Q: What does r2SCAN molecular dynamics give for the recoil ejection of Hf from the surface of rearranged bare m-HfO2 (001) (kick along the outward normal to the Hf atom, which has 5 Hf-O bonds to the surface and lies 0.92 Å below the highest atom, 1.06 nm² cell at 0 K, one trajectory after a recoil of 15.09 eV, the departing fragment being the kicked atoms with any ligands that hung on them, less any that have broken away) (remark: may be off, as the trajectory didn't conserve energy well)?
A: The kinetic energy of the departing fragment along the normal (at 14.41 fs) is 12.95 eV, the kinetic energy of the departing fragment along the normal (at 26.91 fs) is 10.65 eV, the kinetic energy of the departing fragment along the normal (at 43.64 fs) is 8.41 eV, the kinetic energy of the departing fragment along the normal (at 61.62 fs) is 6.80 eV, the kinetic energy of the departing fragment along the normal (at 79.62 fs) is 4.55 eV and the kinetic energy of the departing fragment along the normal (at 104.89 fs) is 3.19 eV.